Nb<sub>6</sub>MoPd (Cmmm); TPSS (remark: doubtful: it includes the strain energy of another functional's geometry); configurational energy (I4/mmm ordering taken as zero): -27.21 meV/atom
Ca4BiTe2Br (Cmme); DFT (LDA) (remark: doubtful: it includes the strain energy of another functional's geometry); configurational energy (I4/mmm ordering taken as zero): 16.04 meV/atom
Fe<sub>5</sub>CoRh<sub>2</sub> (P4<sub>2</sub>/mmc); vdW-DF2 (remark: doubtful: it includes the strain energy of another functional's geometry); configurational energy (I4/mmm ordering taken as zero): -10.77 meV/atom
Ta<sub>2</sub>NbW<sub>5</sub> (Fmm2); rev-vdW-DF2 (remark: doubtful: it includes the strain energy of another functional's geometry); configurational energy (I4/mmm ordering taken as zero): 6.306 meV/atom
ordered Y<sub>3</sub>Au<sub>2</sub>Al<sub>0.5</sub>Ga<sub>0.5</sub> (Pmmm); PET-OMat-S (machine-learned potential); configurational energy (I4/mmm ordering taken as zero): -2.153 meV/atom
Li<sub>3</sub>UO<sub>4</sub> (Pmmm); PBEsol+U (remark: doubtful: it includes the strain energy of another functional's geometry); configurational energy (I4/mmm ordering taken as zero): 176.3 meV/atom
ordered In<sub>0.25</sub>Al<sub>0.75</sub>As (Cmmm); DFT-HSE06 (remark: doubtful: it includes the strain energy of another functional's geometry); configurational energy (I4/mmm ordering taken as zero): -12.86 meV/atom
Y<sub>10</sub>CdAg (Pmmm); DFT-HSE06 (remark: doubtful: it includes the strain energy of another functional's geometry); configurational energy (I4/mmm ordering taken as zero): -0.908 meV/atom
In<sub>2</sub>AlSb<sub>3</sub> (Cmcm); DFT-PBEsol; configurational energy (I4/mmm ordering taken as zero): -18.94 meV/atom
VAl<sub>2</sub>Fe (I-4m2); DFT-r2SCAN (remark: doubtful: it includes the strain energy of another functional's geometry); configurational energy (I4/mmm ordering taken as zero): 35.47 meV/atom
NiAu<sub>2</sub> (Cmcm); TM; configurational energy (I4/mmm ordering taken as zero): 31.86 meV/atom
Ti<sub>6</sub>MoCu (Cmmm); DFT-HSE06 (remark: doubtful: it includes the strain energy of another functional's geometry); configurational energy (I4/mmm ordering taken as zero): 1.067 meV/atom
In4SiS3 (Cmmm); HISS+SOC (remark: doubtful: it includes the strain energy of another functional's geometry); configurational energy (I4/mmm ordering taken as zero): 39.13 meV/atom
La4Bi3Te (Cmmm); rVV10 (remark: doubtful: it includes the strain energy of another functional's geometry); configurational energy (I4/mmm ordering taken as zero): 1.821 meV/atom
Ti<sub>2</sub>TaMo<sub>5</sub> (P4<sub>2</sub>/mmc); OFR2 (remark: doubtful: it includes the strain energy of another functional's geometry); configurational energy (I4/mmm ordering taken as zero): 1.536 meV/atom
FeIr<sub>2</sub>Al<sub>4</sub> (P4/mmm); SCAN (remark: doubtful: it includes the strain energy of another functional's geometry); configurational energy (I4/mmm ordering taken as zero): -13.63 meV/atom